{"compound": "clinopyroxene magnesium metagermanate", "system": "Mo at the Ge position (Mo_{Ge}), 1/8 substitution", "method": "r2SCAN", "net spin moment of the cell [μB]": 2}
{"compound": "ordered Mg₀.₄Cd₀.₆S", "space_group": "#160", "system": "Cu at the Mg position (Cu_{Mg}) (site 1 of 2), 1/8 substitution", "method": "r2SCAN", "net spin moment of the cell [μB]": 1, "largest spin moment on one atom [μB]": 0.458}
{"compound": "Zn₂SnSiN₄", "space_group": "#82", "system": "neutral antisite Zn on the Si sublattice (Zn_{Si}), 40-atom supercell", "method": "r2SCAN", "remark": "doubtful: the moment doesn't fit the electron count, so bands are partly filled on this k-mesh", "net spin moment of the cell [μB]": 1.884, "largest spin moment on one atom [μB]": 0.233}
{"compound": "ZnS", "space_group": "P3m1", "system": "Sc substituting for Zn (site 1 of 8), 1 in 24", "method": "r²SCAN+D3(BJ)-ATM", "remark": "doubtful: the moment doesn't fit the electron count, so bands are partly filled on this k-mesh", "net spin moment of the cell [μB]": 0.875, "largest spin moment on one atom [μB]": 0.491}
{"compound": "ordered inverse spinel magnesium orthotitanate", "system": "Bi at the Ti position (Bi_{Ti}), 1/4 substitution", "method": "LC-ωPBE", "remark": "doubtful", "net spin moment of the cell [μB]": 0.000, "largest spin moment on one atom [μB]": 0.000}
{"compound": "MnFe2Al", "space_group": "I4/mmm", "system": "Sn substituting for Al, 1 in 8", "method": "PBEsol", "remark": "doubtful: the moment doesn't fit the electron count, so bands are partly filled on this k-mesh", "net spin moment of the cell [μB]": 0.595, "largest spin moment on one atom [μB]": 2.323}
{"compound": "Ba2ScBiO6", "space_group": "R-3", "system": "Cl substituting for O, 1 in 18", "method": "HLE17", "net spin moment of the cell [μB]": 1.012, "largest spin moment on one atom [μB]": 0.163}
{"compound": "Rb₄TlF₅", "space_group": "#79", "system": "neutral missing F atom (V_{F}) (6-fold site), 40-atom supercell", "method": "r2SCAN", "net spin moment of the cell [μB]": 1, "largest spin moment on one atom [μB]": 0.089}
{"compound": "monoclinic arsenic telluride", "system": "Mo at the Te position (Mo_{Te}) (site 1 of 3), 1/18 substitution", "method": "rev-vdW-DF2", "remark": "doubtful", "net spin moment of the cell [μB]": 0.009, "largest spin moment on one atom [μB]": 0.006}
{"compound": "B₄PAs₂Sb", "space_group": "#25", "system": "neutral interstitial P (Pᵢ), 64-atom supercell", "method": "PBEsol", "remark": "doubtful: the moment doesn't fit the electron count, so bands are partly filled on this k-mesh", "net spin moment of the cell [μB]": 0.569, "largest spin moment on one atom [μB]": 0.047}
{"compound": "ZnTiN₂ (zinc titanium nitride)", "space_group": "#122", "system": "C at the N position (C_{N}), 1/16 substitution", "method": "PBEsol", "net spin moment of the cell [μB]": 1, "largest spin moment on one atom [μB]": 0.319}
{"compound": "FrNiBr₃", "space_group": "#194", "system": "neutral interstitial Fr (Frᵢ), 30-atom supercell", "method": "r2SCAN", "net spin moment of the cell [μB]": 11, "largest spin moment on one atom [μB]": 1.551}
{"compound": "MoIn₂SbO₈", "space_group": "#65", "system": "neutral missing O atom (V_{O}) (next to 1 Mo), 24-atom supercell", "method": "r2SCAN", "remark": "not the ground state", "net spin moment of the cell [μB]": 2, "largest spin moment on one atom [μB]": 0.570}
{"compound": "chalcopyrite CdSiAs2", "space_group": "I-42d", "system": "Ir substituting for Si, 1 in 8", "method": "r2SCAN", "remark": "doubtful: the moment doesn't fit the electron count, so bands are partly filled on this k-mesh", "net spin moment of the cell [μB]": 0.780, "largest spin moment on one atom [μB]": 0.298}
{"compound": "ZnSnSi₂O₇", "space_group": "#15", "system": "neutral antisite Zn on the Sn sublattice (Zn_{Sn}), 44-atom supercell", "method": "r2SCAN", "net spin moment of the cell [μB]": 2, "largest spin moment on one atom [μB]": 0.253}
{"compound": "MnFe₃Se₄", "space_group": "#111", "system": "Au at the Mn position (Au_{Mn}), 1/4 substitution", "method": "r2SCAN", "net spin moment of the cell [μB]": 2.101, "largest spin moment on one atom [μB]": 3.858}